Sn3FeNi12 (space group P4/mmm) by MACE-MPA-0 (machine-learned potential) => volume 12.4 Å³/atom
AsS2 (space group C2/m) by PET-OMAD-S+D3(BJ) (machine-learned potential) (remark: doubtful: it relaxed to a cell whose proportions differ from the given one's by over 8%) => volume 20.5 Å³/atom